DFT results

We ran optB88-vdW//rev-vdW-DF2 on the elementary step cyclo[CCCHCH(O)CHCH]* + O* -> cyclo[CCCCHCH(O)CH]* + OH* on the Mo(110) surface (remark: the same calculation in rev-vdW-DF2 missed its lab check) and found that its E_act vs. separately adsorbed reactants is 2.22 eV. We ran optB88-vdW//rev-vdW-DF2 on CH2CC* + O* → CHCC* + OH* on Ru(0001) (remark: the same calculation in rev-vdW-DF2 missed its lab check) and found that its E_act vs. separately adsorbed reactants is 1.76 eV. When the reaction Ir(acac)3* + O* → Ir(acac)2* + CH3C(O)2CHC(CH3)O* on Ir(211) (acac: acetylacetonate) is calculated with r2SCAN+rVV10//rev-vdW-DF2 (remark: the same calculation in rev-vdW-DF2 missed its lab check; the path may rise further; only an estimate, as no saddle converged; further bonds break past the saddle), the E_act vs. separately adsorbed reactants is 2.33 eV. We ran RPBE//rev-vdW-DF2 on Rh(CH2CHCHCH2)* + O* → Rh(CH2CHCCH2)* + OH* on Rh(211) and found that its E_act vs. separately adsorbed reactants is 2.02 eV. When CH3CH* + O* → CH2CH* + OH* on Co(0001) is calculated with r2SCAN+rVV10//rev-vdW-DF2 (remark: the same calculation in rev-vdW-DF2 missed its lab check), the E_act vs. separately adsorbed reactants is 1.13 eV. We ran RPBE//rev-vdW-DF2 on the elementary step NH3(ads) + F(ads) → NH2(ads) + HF(ads) on C54-TiSi2(111) with Si termination and found that its E_act vs. separately adsorbed reactants is 0.89 eV. When the reaction WH2Cp2* + O* → WH2(cyclo[CCHCHCHCH])(Cp)* + OH* on W(110) is calculated with optB88-vdW//rev-vdW-DF2 (remark: the same calculation in rev-vdW-DF2 missed its lab check; the barrier may be far too high, as the path may not begin at the reactant's lowest pose), the E_act vs. separately adsorbed reactants is 2.01 eV. We ran rev-vdW-DF2 on the reaction Ir(CH2CHCH2)* + H* → Ir* + CH3CHCH2* on Al/Ir-terminated IrAl(110) (remark: this method missed its lab check; a much lower path may exist) and found that its E_act vs. separately adsorbed reactants is 1.37 eV. When H2O* + I* → HI* + OH* on γ-TiAl(110) (Al termination) is calculated with optB88-vdW//rev-vdW-DF2 (remark: the same calculation in rev-vdW-DF2 missed its lab check; a lower minimum lies just before the saddle), the E_act vs. separately adsorbed reactants is 0.55 eV. When the reaction ScCp2Cl* + Al(N(CH3)2)2* → ScCp2* + Al(N(CH3)2)2Cl* on Al/Sc-terminated Al3Sc(111) is calculated with rev-vdW-DF2 (remark: this method missed its lab check), the E_act vs. separately adsorbed reactants is 0.50 eV. When adsorbed RuCl2 + adsorbed H → adsorbed RuCl + adsorbed HCl on Ru/Si-terminated CsCl-type RuSi(110) is calculated with rev-vdW-DF2 (remark: this method missed its lab check), the E_act vs. separately adsorbed reactants is 1.55 eV. When the reaction ZrI4* + Si* → ZrI3* + SiI* on Si-terminated ZrSi2(021) (axes c < a < b) is calculated with RPBE//rev-vdW-DF2, the E_act vs. separately adsorbed reactants is 0.71 eV. When the reaction MoCl* + H* → Mo* + HCl* on Mo/N-terminated β-Mo2N(001) is calculated with optB88-vdW//rev-vdW-DF2 (remark: the same calculation in rev-vdW-DF2 missed its lab check), the E_act vs. separately adsorbed reactants is 2.84 eV. We ran rev-vdW-DF2 on C2H5* + O* → CH3CH* + OH* on Pt(111) (remark: this method missed its lab check) and found that its E_act vs. separately adsorbed reactants is 1.29 eV. When the elementary step Ni(CH2CHCH2)2* + H* ⟶ Ni(CH2CHCH2)* + CH3CHCH2* on Ni-terminated δ-phase Ni2Si(100) (axes b < a < c) is calculated with r2SCAN+rVV10//rev-vdW-DF2 (remark: the same calculation in rev-vdW-DF2 missed its lab check; the barrier may be far too high, as the path may not begin at the reactant's lowest pose), the E_act vs. separately adsorbed reactants is 0.74 eV. We ran r2SCAN+rVV10//rev-vdW-DF2 on the conversion of adsorbed AlH(CH3)2Cl and adsorbed RuCl(CO)3 into adsorbed Ru(CH3)Cl(CO)3 and adsorbed AlH(CH3)Cl on Al-terminated RuAl(100) (remark: the same calculation in rev-vdW-DF2 missed its lab check) and found that its E_act vs. separately adsorbed reactants is 2.03 eV.